crystal & case & theory & remark & reaction energy (each species adsorbed separately) [eV] \\
\hline
reaction TiCp2(NH)* + H* → TiCp(NH)* + CpH* on N/Ti-terminated TiN(100) & - & RPBE//rev-vdW-DF2 & this method puts whole depositions too far uphill & 0.00 \\
*CH3N(CH2)CH2CH2N → *CH2N(CH2)CH2CH2N + *H on the Co/Si-terminated CoSi2(110) facet & - & rev-vdW-DF2 & not checked against measurements & 0.31 \\
the reaction CHOH* → COH* + H* on Al-terminated D023-ZrAl3(110) & - & RPBE//rev-vdW-DF2 & not checked against measurements & 0.75 \\
dissociation of MoF4* into MoF3* and F* on the Si-terminated Mo3Si(110) surface precovered with 17.7 Si atoms/nm² & 1.35 nm² cell & RPBE//rev-vdW-DF2 & this method puts whole depositions too far uphill; the surface itself rearranges; an adsorbed state may be short-lived; the search may have missed a lower arrangement of the layer & -1.50 \\